Calculated properties

When a sheet of Hf3Zr2SSe9 (space group Cm) (1 layer) is calculated with HSE06+D3, the cleavage energy is 0.24 J m⁻².
We ran rVV10 on a two-dimensional structure of orthorhombic silicon monosulfide (SiS) (space group Cmc21) (1 layer) and found that its cleavage energy is 0.32 J m⁻².
When a two-dimensional structure of monoclinic HfPtSe2Te2 (space group Cm) (2 layers) is calculated with r2SCAN+D3(BJ)-ATM, the cleavage energy is 0.29 J m⁻².
We ran HSE06+D3 on a two-dimensional structure of rhombohedral Hf3S3Se2Te (space group R3) (2 layers) and found that its cleavage energy is 0.25 J m⁻².
We ran r2SCAN+D3(BJ) on a two-dimensional structure of rhombohedral strontium dithionate (SrS2O6) (space group R3) (3 layers) and found that its cleavage energy is 0.13 J m⁻².
We ran rVV10 on a two-dimensional structure of monoclinic tin(II) monofluorophosphate (SnPO3F) (space group P21/c) (2 layers) and found that its cleavage energy is 0.39 J m⁻².
When a sheet of TiMoSe4 (space group Cm) (2 layers) is calculated with DFT (LDA), the cleavage energy is 0.32 J m⁻².
When a two-dimensional structure of monoclinic TiSnPt2Se8 (space group Cm) (1 layer) is calculated with HSE06+D3, the cleavage energy is 0.25 J m⁻².